TiN (Fm-3m, cubic), (335) slab, unreconstructed, vicinal to Ti-terminated (111), lowest-energy step-edge termination (PBEsol, midway chemical potentials), least-coordinated atom N with 3 neighbours, 1.3 excess N atoms per period relative to bulk and terraces by RPBE on rescaled PBEsol geometries (remark: not checked against measurements) → γ_surf (chemical potentials midway between the pure elements' limits) 2.67 J/m^2
sphalerite (ZnS), H at an interstitial site, μ_tot(q = +1) = 0 μB, μ_tot(q = 0) = 1 μB by hybrid DFT (HSE06) (remark: a lower electronic state was found; one charge is never the lowest (negative U); one vibration describes it poorly; such values missed their lab check) → Huang–Rhys factor in charge state +1, starting from the geometry of charge state 0 120, effective phonon energy ħΩ in charge state +1, along the +1/0 configuration coordinate 27 meV, effective phonon energy ħΩ in charge state 0, along the +1/0 configuration coordinate 27 meV
elementary step H₂* → 2 H* on the Al/Ir-terminated (110) surface of IrAl bearing 11.7 preadsorbed H per nm², surface cell area 1.02 nm² by r2SCAN+rVV10//rev-vdW-DF2 (remark: the same calculation in rev-vdW-DF2 missed its lab check on clean surfaces' barriers; the clean surface's value is doubtful; it binds differently on the clean surface) → ΔΔE_TS (covered − clean, each vs. gas phase) 0.89 eV
cleavage of AlClI₃* into AlI₃* and Cl* on Al/Cu-terminated η2-CuAl(001) (setting with b shortest and a longest) by harmonic transition-state theory on RPBE//rev-vdW-DF2 → log10(k_f/s⁻¹) at 200 °C 12.5, log10(k_f/s⁻¹) at 300 °C 12.5, log10(k_f/s⁻¹) at 400 °C 12.5, log10(k_rev/s⁻¹) at 300 °C, per site at unit coverages 9.5
amorphous In-Zn mixed oxide with a molar In-to-Zn ratio of 2:1, In atom (bonded to 5 O; 2.87 Å from the defect) at interstitial H (charge +1; as a hydroxyl; nearest metals Zn at 2.4 Å, Zn at 2.6 Å, In at 2.7 Å, In at 2.9 Å and In at 2.9 Å) by DFT (r2SCAN) (remark: not checked against measurements; a learned potential made the glass; without the cell's charged background, about 0.2 eV higher per unit of positive charge; with the core hole its sign may differ) → initial-state In 1s core-level binding energy shift relative to the In average in the defect-free film 0.12 eV, In 1s binding energy shift in the initial-state approximation, relative to the same atom without the defect 0.02 eV
gas-phase protolysis Pt(CH3)3Cp + N2H4 → Pt(NH2NH)(CH3)2Cp + CH4 by transition-state theory with Eckart tunneling on ωB97M-V//ωB97X-D3(BJ) (remark: this method missed its lab check on rates) → log10 k at 100 °C (high-pressure limit, k in cm³ molecule⁻¹ s⁻¹) -39.7, log10 k at 200 °C (high-pressure limit, k in cm³ molecule⁻¹ s⁻¹) -34.7, log10 k at 300 °C (high-pressure limit, k in cm³ molecule⁻¹ s⁻¹) -31.3, log10 k at 400 °C (high-pressure limit, k in cm³ molecule⁻¹ s⁻¹) -28.8
ZnInGaO₄ (R3m, rhombohedral), Hf atom occupying a Ga lattice site, ordered model, q = +1, n_def = 1×10²⁰ cm⁻³, without phonon-carrier scattering by HSE06 (partly with r2SCAN force constants) + T-matrix and Boltzmann transport (remark: the same calculation in r2SCAN missed its lab check on dopants that give free carriers; the defect's scattering is probably a little low; the real, disordered material conducts heat much less well) → average phonon-defect scattering rate at 0.5 THz due to force-constant changes only 0.0039 ns⁻¹
P_Si + H near the Si₂N₂O/Si(001) interface, 3.5 Å from interface 1 on the Si side by hybrid DFT (HSE06) (remark: one site in one model) → total spin magnetisation in charge state +1 1 μB, largest Hirshfeld-projected spin on any one atom, an Si atom, charge state +1 0.39 μB
diamond (C), O on a lattice site next to Be on a lattice site, charge -1, spin 1/2, about Cs symmetry, nucleus: C with 4 C at 1.53 to 1.55 Å, 2.33 Å from the atom with the most spin by PBEsol on HSE06 geometries → carbon-13 contact hyperfine coupling 33.9 MHz, axial component b of the carbon-13 hyperfine tensor (A∥ = a + 2b) 3.62 MHz, net unpaired spin inside the atomic Voronoi polyhedron 0.033 electrons
TaN (P-62m, hexagonal), ε polymorph, slip plane (01-10), shear direction [2-1-10], all other stresses zero by DFT (r2SCAN) → strain normal to the shear plane at 1.4% shear strain 0.0 %, strain normal to the shear plane at 3.5% shear strain 0.0 %, strain normal to the shear plane at 7% shear strain 0.0 %, strain normal to the shear plane at 10.5% shear strain 0.1 %, strain normal to the shear plane at 14% shear strain 0.2 %, strain normal to the shear plane at 17.5% shear strain 0.2 %
HCHO* dissociation to CH₂* + O* on C₆H₆/Mo(110) with 1.7 C₆H₆ species/nm², surface cell area 1.75 nm² by harmonic transition-state theory on RPBE//rev-vdW-DF2 → log10(k_f/s⁻¹) at 200 °C 8.0, log10(k_f/s⁻¹) at 300 °C 8.9, log10(k_f/s⁻¹) at 400 °C 9.6, log10(k_rev/s⁻¹) at 300 °C, per site at unit coverages -5.5
SiO2 on Si(001), added Al atom (bonded to 3 O at 1.67 to 1.69 Å; 3.2 Å into the amorphous SiO2 from the interface) at a Si dangling bond (backed by three O) with Al in place of the Si (charge 0; 3.2 Å into the amorphous SiO2 from the interface) in a stack by HSE06 ΔSCF (remark: atoms' shifts narrowly missed their lab check; one small model of the interface) → Al 2p BE (vs. Si VBM, calibrated to one measured peak) 75.32 eV